| Compound | Theory | Remark | Reaction energy (each species adsorbed separately) [eV] |
|---|---|---|---|
| fragmentation of surface-bound CH3N(CH2)NH2 into surface-bound CH3NCH2 and NH2 on the (001) face of beta-Mo2N terminated by molybdenum and nitrogen | optB88-vdW//rev-vdW-DF2 | not checked against measurements | -1.94 |